formula & symmetry & system & theory & remark & result \\
\hline
gas-phase reaction Hf(N(CH3)2)3Cp + C6H5OH → Hf(OC6H5)(N(CH3)2)3 + CpH & - & second reactant: a molecular model of a phenolic hydroxyl; surface modeled: an oxidised carbon mask, or a resist & PBE0-D3(BJ)//ωB97X-D3(BJ) & not checked against measurements & ΔH_rxn at 298 K 1.9 kJ mol⁻¹ \\
Ir(111)-(2×2)-O (θ = 1/4, fcc sites) & - & C atom (in C3H5O; bonded to 2 H and 2 C) of reacted EtCOOH (split into C3H5O (on Ir and O) and OH (on Ir)), coverage 0.98 × 10¹⁴ cm⁻² & r2SCAN ΔSCF on r2SCAN+rVV10 geometries & not checked against measurements; other products may be lower & core-level C 1s binding-energy shift (relative to C bonded to 2 H and 2 C in gaseous EtCOOH, after adding the adsorbate-free surface's work function) -1.11 eV; initial-state part of the C 1s shift (relative to C bonded to 2 H and 2 C in gaseous EtCOOH, after adding the adsorbate-free surface's work function) 0.69 eV; final-state (screening) part of the C 1s shift (relative to C bonded to 2 H and 2 C in gaseous EtCOOH, after adding the adsorbate-free surface's work function) -1.80 eV \\
rupture of the Si–N linkage upon HF2⁻ attack on SiF3–NHSiH3 (a molecular model of silicon nitride) in aqueous media & - & with 3 extra explicit water molecules and 1 M etchant, via an associative route & ωB97M-V/SMD//B3LYP-D4 & this method missed its lab check; ωB97M-V's Si-N barriers are far below those from measured etch rates & gas-phase electronic component of the free-energy barrier at 25 °C 30.2 kJ mol⁻¹; contribution of implicit solvation to the free energy of activation at 25 °C 7.9 kJ mol⁻¹; ΔZPE term of the free-energy barrier ΔG‡ at 25 °C -8.1 kJ mol⁻¹; thermal enthalpy term in the activation free energy at 25 °C 2.3 kJ mol⁻¹; entropic component of the activation free energy (−TΔS, 25 °C) -6.5 kJ mol⁻¹ \\
pristine Cu(111) & - & reaction [C6H6N]* + TaCl5 → Cl* + [C6H6N]TaCl4 at a full inhibitor layer of aniline (bound by aniline → C6H6N* + ½ H2; 5.4 per nm²), 1.48 nm² supercell & optB88-vdW//r2SCAN+rVV10 & not checked against measurements; a lower path may exist; an inhibitor lifts off the surface, over an unknown barrier; the top may be a constrained point on the way into the layer & transition-state energy relative to the separated reactants 5.89 eV \\
bare Ru(0001) & - & Cl atom (bonded to 3 Ru of the surface; one of 2 alike) of the adsorbed product of the step MoO2Cl* → MoO2* + Cl* (earlier: MoO2Cl2 dissociates at its bond to Cl), coverage 0.99 per nm² & r2SCAN+rVV10 & the product may have lower forms & min. Cl-Ru bond length (to surface) 2.43 angstrom; length of the longest bond from chlorine to surface ruthenium 2.49 angstrom; height relative to the topmost heavy atom of the surface before adsorption 1.9 angstrom \\
gaseous ZrF2(OH)⁺ & - & singlet, cation of: difluoro(hydroxo)zirconium & ωB97X-D3(BJ) & - & Hirshfeld charge on Zr 1.44 e; Hirshfeld charge q(F) per atom -0.20 e; Hirshfeld (stockholder) charge of coordinated OH -0.05 e \\
adsorbed Ta(CH3OH)(CH3O)N on ε-TaN(10-11) (N termination) & - & - & rev-vdW-DF2 & this method missed its lab check & energy of formation from Ta(s), CH4(g), H2O(g), NH3(g) and H2(g) -1.89 eV \\
quartz (SiO2) & P3221, #154 & F–P defect pair (F_i–P_Si), charge +1, spin 1/2, about C1 symmetry, nucleus: O with 2 Si at 1.60 to 1.63 Å, 2.41 Å from the atom with the most spin & r2SCAN on HSE06 geometries & HSE06, which gave the structure, may spread the hole too far; in a test radical the isotropic part was over 25% off the all-electron value & isotropic hyperfine interaction with the oxygen-17 nucleus -6.89 MHz; A_dip(¹⁷O) (A∥ = A_iso + 2A_dip) -4.38 MHz \\
aqueous reaction in which H2O2 combined with HCl oxidizes the silicon–silicon bond of Si(OH)3-SiH3 (a molecular model of silicon) & - & 3 additional explicit water molecules, 1 M preassociated etchant, stepwise oxidation & ωB97M-V/SMD//B3LYP-D4 & this method missed its lab check & maximum Gibbs energy rise from the reactants or any minimum to a later transition state at 25 °C 90.4 kJ mol⁻¹; log10 of the pseudo-first-order Eyring rate constant per bond in s⁻¹ at 25 °C and 1 mol/L preassociated etchant -3.0 \\
Al(C2H5)3* + CuCl* -> Al(C2H5)3Cl* + Cu* on Al-terminated θ-CuAl2 (001) & - & - & r2SCAN+rVV10//rev-vdW-DF2 & the same calculation in rev-vdW-DF2 missed its lab check; further bonds break past the saddle & ΔE‡ from the separately adsorbed reactants 0.59 eV \\
substitutional F at the O site in amorphous InGaZnO4 & - & O site with Ga–O = 2.02 Å and In–O = 2.11, 2.16, 2.29 Å before defect formation, E_F = E_CBM, chemical potentials from ½F2 and ½O2 & HISS & a learned potential made the glass; not checked against measurements; one site in one model & defect formation energy, q = +1 -0.64 eV; defect formation energy, q = -1 1.97 eV \\
amorphous Al3Sc (a-Al3Sc) & - & rapidly cooled from the liquid state & r2SCAN on PBEsol geometries & a learned potential made the glass & approximate aluminum share of the summed partial densities of states at the Fermi energy 27 %; approximate scandium share of the summed partial densities of states at the Fermi energy 73 % \\
gas-phase dissociation AsH2(NEt2)⁺ → AsH(NEt2) + H⁺ & - & - & ωB97M-V//ωB97X-D3(BJ) & not checked against measurements; the ion is at best metastable & energy change on dissociation at 0 K 8.71 eV \\
solid Ru(C5H4Me)2 & - & molecular solid, space group: P21/c, formula units per primitive cell: 4, packing: hypothetical, from the Fe analog & r2SCAN-D4//rev-vdW-DF2 & the same calculation in rev-vdW-DF2 missed its lab check on differences between like compounds; melting and decomposition are ignored; this method overstates metal-organics' vapor pressures, on average over tenfold & log10 of the 25 °C saturation vapor pressure in Pa 1.3; log10 of the 75 °C saturation vapor pressure in Pa 3.3; log10 of the 125 °C saturation vapor pressure in Pa 4.8; sublimation temperature at 1 Torr vapor pressure 317 K \\
pristine Mo(110) & - & MoO2Cl2 adsorbed on a full inhibitor layer of phenol (bound by phenol → C6H5O* + ½ H2; 2.6 per nm²), 1.54 nm² supercell & optB88-vdW//r2SCAN+rVV10 & not checked against measurements & molecular adsorption energy, E(surface + molecule) − E(surface) − E(molecule) -0.68 eV \\
gaseous ZrCl4(PH3)⁺ & - & doublet, cation of: tetrachloro(phosphine)zirconium & ωB97X-D3(BJ) & - & vibrational zero-point energy 0.886 eV \\
a-In–Ga–Zn–O with cation ratio In:Ga:Zn = 5:1:6 & - & O atom (neighbours Ga at 2.02 Å (which has 4 O), Zn at 2.03 Å (4 O), In at 2.14 Å (5 O), In at 2.15 Å (5 O); 2.39 Å from the defect) at an O vacancy (charge 0; the missing O was bonded to 1 In, 1 Ga and 2 Zn; nearest metals Ga at 1.7 Å, In at 1.8 Å, Zn at 1.9 Å, Zn at 2.8 Å and Zn at 2.9 Å) & LAK on r2SCAN geometries & such values missed their lab check; a learned potential made the glass & C_Q (e²qQ/h) of ¹⁷O 2.29 MHz; EFG tensor asymmetry 0.78 \\
Al1 As1 & - & Al-site Hf (HfAl), 1×10²⁰ cm⁻³ of defects in the +1 charge state, neglecting phonon-carrier scattering & HSE06 (partly with r2SCAN force constants) + T-matrix and Boltzmann transport & the same calculation in r2SCAN missed its lab check on dopants that give free carriers; the defect's scattering is probably a little low & κ_lat at 300 K with the defect modeled as a pure force-constant perturbation 44.1 W/mK \\
non-crystalline In-Zn oxide of metal composition In:Zn = 1:3 & - & Zn atom (bonded to 4 O and 1 H; to 4 O without the defect; 1.83 Å from the defect) at interstitial H (charge -1; as H on metal; nearest metals Zn at 1.6 Å, Zn at 1.8 Å, Zn at 1.8 Å, Zn at 2.5 Å and Zn at 3.3 Å) & DFT-r2SCAN & such values missed their lab check; a learned potential made the glass; usually not the lowest form at this charge & C_Q(⁶⁷Zn) 10.3 MHz; EFG tensor asymmetry 0.67 \\
a free-standing (101) film of 5 cation layers cut from tetragonal (P42/nmc) Hf0.5Zr0.5O2 & - & indexed on a 3.6 × 3.6 × 5.2 Å cell, Hf and Zr in alternate planes, with 3 NH3 taken up on each face per 45 Å² cell & r2SCAN+rVV10 & not checked against measurements; it may have no barrier to the lower form; some molecules are loosely bound and turn easily; sensitive to the arrangement of H; only metastable & magnitude of the vacuum-level step across the film 0.36 eV; Δ(E_vac − E_VBM) relative to the bare film (bulk VBM, mean of the two faces) -1.82 eV \\
single Re atom on a pristine 2D InSe sheet, one monolayer thick and freestanding & - & - & HSE06+rVV10 on r2SCAN+rVV10 geometries & the same calculation in r2SCAN+rVV10 missed its lab check; a second code binds it more weakly & adsorption energy at the most stable site, relative to the isolated atom (positive = bound) 3.59 eV \\
Si(100)-(2×1), with one H on each dimer atom & - & F atom (in F4S, which has no bond to the surface; bonded to S; F-S 1.56 Å; one of 2 alike) of reacted SF6 (split into F4S (with no bond to the surface) and 2 × F (on Si)), coverage 0.85 per nm² & r2SCAN ΔSCF on r2SCAN+rVV10 geometries & not checked against measurements; other products may be lower; less sure, as electrons probably drifted into a level that the hole pulls down & F 1s CLS vs. S-bonded F in gas-phase SF6 -1.66 eV; screening contribution to the F 1s binding energy shift with respect to F bound to S in gaseous SF6 -1.81 eV \\
cubic BAs & F-43m & Cl on As's site, neutral, 2 unpaired electrons, 1e20 defects/cm³ & PBEsol (partly with r2SCAN force constants) + T-matrix and Boltzmann transport & the same calculation in r2SCAN missed its lab check; leaves out scattering by the defect's spin or reorientation; from a small supercell, whose images affect the defect strongly & mean phonon-defect scattering rate τ⁻¹ at 1.5 THz from the force-constant perturbation V_K alone 0.87 ns⁻¹; mean phonon-defect scattering rate τ⁻¹ at 2 THz from the force-constant perturbation V_K alone 25 ns⁻¹; mean phonon-defect scattering rate τ⁻¹ at 3 THz from the force-constant perturbation V_K alone 44 ns⁻¹; mean phonon-defect scattering rate τ⁻¹ at 4 THz from the force-constant perturbation V_K alone 97 ns⁻¹; mean phonon-defect scattering rate τ⁻¹ at 6 THz from the force-constant perturbation V_K alone 59 ns⁻¹; mean phonon-defect scattering rate τ⁻¹ at 8 THz from the force-constant perturbation V_K alone 63 ns⁻¹ \\
H3PO4-assisted hydrolysis of the Si–O bond in the SiO2 cluster model Si(OH)2F-OSi(OH)3 in aqueous solution & - & with 3 extra explicit water molecules and 1 M etchant, via an associative route & ωB97M-V/SMD//B3LYP-D4 & this method missed its lab check & relative Gibbs energy of the pre-reactive complex (25 °C, separated reactants as zero) 22.2 kJ mol⁻¹; G(TS1) − G(separated reactants) for Si–O formation at 25 °C 46.6 kJ mol⁻¹; Gibbs free energy at 25 °C of adduct intermediate Int1 referenced to the infinitely separated reactants 39.3 kJ mol⁻¹; G(INT2, adduct) − G(separated reactants) at 25 °C 49.4 kJ mol⁻¹; G(product complex) − G(separated reactants) at 25 °C 21.1 kJ mol⁻¹ \\
non-crystalline Ga-Zn oxide of metal composition Ga:Zn = 2:1 & - & O atom (bonded to 2 Ga and 1 Zn; 2.45 Å from the defect) at an O vacancy holding two H (charge 0; as two H on metals; the missing O was bonded to 3 Ga; nearest metals Ga at 1.6 Å, Ga at 2.2 Å, Ga at 3.1 Å, Zn at 3.2 Å and Ga at 3.3 Å) & HSE06 on r2SCAN geometries & such values missed their lab check; a learned potential made the glass & C_Q (e²qQ/h) of ¹⁷O 5.04 MHz \\
otherwise H-covered Ge(110) & - & reaction SbH3(g) → SbH2* + H* (dissociative adsorption) at two bonded surface atoms (bare Ge and bare Ge), 1.36 nm² cell & transition-state theory on rev-vdW-DF2//r2SCAN+rVV10 & r2SCAN+rVV10 missed its lab check on barriers & log10 of the reaction rate per free site in s⁻¹ from the gas at 1 Torr and 300 °C 1.2; log10 of the reaction rate per free site in s⁻¹ from the gas at 1 Torr and 400 °C 1.3; log10 of the reaction rate per free site in s⁻¹ from the gas at 1 Torr and 500 °C 1.5; log k (base 10, s⁻¹) referenced to the adsorbed state, T = 300 °C 7.8; log k (base 10, s⁻¹) referenced to the adsorbed state, T = 400 °C 8.5; log k (base 10, s⁻¹) referenced to the adsorbed state, T = 500 °C 9.0 \\
Σ37 (750)[001] symmetric tilt grain boundary in bcc Nb & - & - & RPBE & not checked against measurements & work of separation, W_sep 3.28 J m⁻² \\
Si2 W1 & - & step running along the [1-10] direction on the (110) facet, C11b structure, unreconstructed, one layer high, from the vicinal (3 3 -2) surface with terraces 11.7 Å wide, lowest-energy edge termination in PBEsol at midway chemical potentials, whose least coordinated atom is Si with 5 neighbours, with 1 more Si atom per period than the crystal and its terraces would have & r2SCAN+rVV10 on rescaled PBEsol geometries & rough, as it depends on the slab's thickness; such dipoles came out smaller than the few measured ones & step-edge dipole p_step per unit cell along the step (positive if the work function drops) -0.098 D \\
PH3 adsorbed on diamond(100)-(2×1), with one H on each dimer atom & - & coverage 0.99 per nm², intact & HSE06-D3//r2SCAN+rVV10 & not checked against measurements & adsorption energy (negative if bound) -0.19 eV \\
unpassivated clean In0.25Ga0.75N(10-10) surface & - & reaction NH3(g) → NH2* + H* (dissociative adsorption; NH2 goes to the Ga atom and H to the N atom) at two bonded surface atoms (bare Ga and bare N), 1.39 nm² surface cell & ωB97M-V//r2SCAN+rVV10 & not checked against measurements; one random arrangement of the alloy & adsorption energy prior to reaction, negative for binding -1.58 eV; reaction energy ΔE, separated reactants → product -2.06 eV \\
rupture of the Si–N linkage upon HF2⁻ attack on Si(NHSiH3)2(OH)–NHSiH3 (a molecular model of silicon nitride) in aqueous media & - & with 3 extra explicit water molecules and 1 M etchant, via an associative route & PBE0-D3(BJ)/SMD//B3LYP-D4 & this method missed its lab check; ωB97M-V's Si-N barriers are far below those from measured etch rates & maximum Gibbs energy rise from the reactants or any minimum to a later transition state at 25 °C 59.3 kJ mol⁻¹; log10 of the Eyring rate constant per bond (s⁻¹) at 25 °C and 1 M etchant 2.4 \\
SiClN(CH3)2* → SiN(CH3)2* + Cl* on Si-terminated TiSi(210) (b < c < a) & - & - & RPBE//rev-vdW-DF2 & - & activation barrier relative to the adsorbed reactant 0.31 eV \\